DFT results

Task: estimate the LDA (VWN) result for rhombohedral aluminum bismuth telluride (Al2Bi2Te3) (#166).
Answer: density of states within about 0.2 eV of the Fermi energy 0.277 states/eV per atom

Q: What does GGA-PBEsol give for orthorhombic GeTeS4 (#65)?
A: The density of states within about 0.2 eV of the Fermi energy is 0.298 states/eV per atom.

Q: What does GGA-PBE give for hexagonal titanium tantalum silicide (TiTaSi2) (#187) (-2.4% biaxial strain in the (010) plane)?
A: The density of states within about 0.2 eV of the Fermi energy is 0.519 states/eV per atom and the avg. Fermi velocity v_F is 5.425 10⁵ m/s.

Q: What does r²SCAN give for MnPdPt2 (P4mm) (on the lattice of MnPdCo2)?
A: The density of states within about 0.2 eV of the Fermi energy is 0.705 states/eV per atom, the spin polarization near the Fermi level is 4.06 % and the largest on-site spin moment is 3.833 Bohr magnetons.

Task: estimate the WC result for rhombohedral SnSi4CGe4 (#160).
Answer: density of states within about 0.2 eV of the Fermi energy 0.087 states/eV per atom

Task: estimate the r²SCAN result for WTaGeSi3 (Cm).
Answer: density of states within about 0.2 eV of the Fermi energy 0.221 states/eV per atom

Q: What does BLYP give for orthorhombic BiSb3Se2Te4 (#44)?
A: The density of states within about 0.2 eV of the Fermi energy is 0.594 states/eV per atom.

Task: estimate the LDA (VWN) result for orthorhombic ordered W0.5Mo0.5N (#25) (-1% biaxial strain in the (100) plane).
Answer: density of states within about 0.2 eV of the Fermi energy 0.524 states/eV per atom

Q: What does revPBE give for cubic W3Mn intermetallic (#223) (on the lattice of W3Re)?
A: The density of states within about 0.2 eV of the Fermi energy is 1.006 states/eV per atom, the spin polarization near the Fermi level is 52.14 % and the largest on-site spin moment is 1.714 Bohr magnetons.

Q: What does RPBE give for Cu3Ti-type SnCu3 (-0.75% biaxial strain in the (001) plane)?
A: The density of states within about 0.2 eV of the Fermi energy is 0.255 states/eV per atom.

Task: estimate the GFN1-xTB (tight binding) result for Ge8SiC (Imm2) (+1.12% shear strain between [100] and [010]).
Answer: density of states within about 0.2 eV of the Fermi energy 0.057 states/eV per atom, strain energy per atom 0.260 meV per atom and shearing stress 0.344 GPa

Q: What does GGA-PBE give for trigonal Ni2Al intermetallic (#164) (+2% biaxial strain in the (11-20) plane)?
A: The density of states within about 0.2 eV of the Fermi energy is 0.532 states/eV per atom.

Q: What does LDA (VWN) give for Sc2InP3 (P-6m2) (at 5 GPa)?
A: The density of states within about 0.2 eV of the Fermi energy is 0.205 states/eV per atom.

Q: What does GGA-PBE give for W2MoGe3Si3 (Cm) (remark: doubtful)?
A: The density of states within about 0.2 eV of the Fermi energy is 0.153 states/eV per atom.

Task: estimate the GGA-PBE result for cubic silver cadmium nickel selenide (Ag3CdNiSe4) (#215) (+1% uniaxial strain along [001]).
Answer: density of states within about 0.2 eV of the Fermi energy 0.705 states/eV per atom, spin polarization near the Fermi level 6.29 %, largest on-site spin moment 0.672 Bohr magnetons, strain energy per atom 0.116 meV per atom and uniaxial stress (tension positive) 0.161 GPa

Q: What does DFT-LDA give for AlVO2Se2 (P-6m2) (at 4 GPa) (remark: doubtful)?
A: The density of states within about 0.2 eV of the Fermi energy is 0.614 states/eV per atom and the spin polarization near the Fermi level is -18.28 %.

Q: What does WC give for tetragonal PdPb2 intermetallic (#140)?
A: The density of states within about 0.2 eV of the Fermi energy is 0.497 states/eV per atom.

Q: What does GGA-PBE give for orthorhombic MnFePtNi intermetallic (#47) (+2.4% biaxial strain in the (010) plane)?
A: The density of states within about 0.2 eV of the Fermi energy is 1.056 states/eV per atom, the avg. Fermi velocity v_F is 2.978 10⁵ m/s, the spin polarization near the Fermi level is -41.70 %, the largest on-site spin moment is 3.226 Bohr magnetons, the strain energy per atom is 7.521 meV per atom and the mean in-plane stress (negative in compression) is 3.768 GPa.

Task: estimate the GGA-PBE result for orthorhombic Mn3CuAu2Sn2 intermetallic (#38) (-1% uniaxial strain along [100]).
Answer: density of states within about 0.2 eV of the Fermi energy 0.712 states/eV per atom, spin polarization near the Fermi level -33.10 %, largest on-site spin moment 3.332 Bohr magnetons, strain energy per atom 0.206 meV per atom and uniaxial stress (tension positive) -0.726 GPa

Task: estimate the GGA-PBE result for hexagonal VIn2CS (#187).
Answer: density of states within about 0.2 eV of the Fermi energy 0.639 states/eV per atom, spin polarization near the Fermi level 42.34 % and largest on-site spin moment 0.657 Bohr magnetons

Task: estimate the PBE+SOC result for a sheet of GeTe2 (remark: doubtful).
Answer: density of states within about 0.2 eV of the Fermi energy 0.362 states/eV per atom

Q: What does GGA-PBEsol give for monoclinic MnFeNi2 intermetallic (#12) (+1% uniaxial strain along [100]) (remark: not the ground state)?
A: The density of states within about 0.2 eV of the Fermi energy is 1.530 states/eV per atom, the avg. Fermi velocity v_F is 2.182 10⁵ m/s, the spin polarization near the Fermi level is 7.48 % and the largest on-site spin moment is 2.157 Bohr magnetons.

Task: estimate the rev-vdW-DF2 result for trigonal Ge2As2O5 (#164) (on the lattice of Ge2V2O5).
Answer: density of states within about 0.2 eV of the Fermi energy 0.752 states/eV per atom

Q: What does r²SCAN give for orthorhombic NbMo3 intermetallic (#65) (+2% uniaxial strain along [010], other dimensions held)?
A: The density of states within about 0.2 eV of the Fermi energy is 0.478 states/eV per atom, the avg. Fermi velocity v_F is 7.339 10⁵ m/s, the strain energy per atom is 6.840 meV per atom and the uniaxial stress (tension positive) is 7.079 GPa.

Q: What does rSCAN give for hexagonal platinum germanide (PtGe2) (#191)?
A: The density of states within about 0.2 eV of the Fermi energy is 0.671 states/eV per atom and the avg. Fermi velocity v_F is 6.278 10⁵ m/s.

Task: estimate the GGA-PBE result for orthorhombic Hg5ZnP2BiAs (#38) (remark: doubtful).
Answer: density of states within about 0.2 eV of the Fermi energy 0.174 states/eV per atom

Task: estimate the GGA-PBE result for orthorhombic FeCoPdNi intermetallic (#47) (on the lattice of FePtPdNi).
Answer: density of states within about 0.2 eV of the Fermi energy 0.794 states/eV per atom, avg. Fermi velocity v_F 3.066 10⁵ m/s, spin polarization near the Fermi level -64.16 % and largest on-site spin moment 2.971 Bohr magnetons

Q: What does DFT-LDA give for cubic zinc phosphide (Zn3P2) (#224)?
A: The density of states within about 0.2 eV of the Fermi energy is 0.121 states/eV per atom.

Q: What does DFT-LDA give for trigonal ordered Sn0.5Ge0.25Si0.25 (#156) (+2% uniaxial strain along [0001])?
A: The density of states within about 0.2 eV of the Fermi energy is 0.232 states/eV per atom and the uniaxial stress (tension positive) is 1.981 GPa.

Q: What does r²SCAN give for trigonal cobalt platinum nickel silicide (CoPt2Ni2Si4) (#156) (-0.5% uniaxial strain along [0001])?
A: The density of states within about 0.2 eV of the Fermi energy is 0.455 states/eV per atom.

Q: What does GGA-PBE give for rhombohedral CoPd intermetallic (#166)?
A: The density of states within about 0.2 eV of the Fermi energy is 1.147 states/eV per atom, the avg. Fermi velocity v_F is 3.495 10⁵ m/s, the spin polarization near the Fermi level is -74.54 %, the largest on-site spin moment is 1.950 Bohr magnetons and the energy relative to the P-6m2 phase is 8.17 meV per atom.
In the lab, CoPd (phase not stated) shows an ordered moment of 2 μB (for Co, neutron diffraction).

Task: estimate the r²SCAN result for rock-salt HgTe (at 0.5 GPa).
Answer: density of states within about 0.2 eV of the Fermi energy 0.567 states/eV per atom, avg. Fermi velocity v_F 7.923 10⁵ m/s and relative enthalpy ΔH vs. the P3221 polymorph 95.26 meV per atom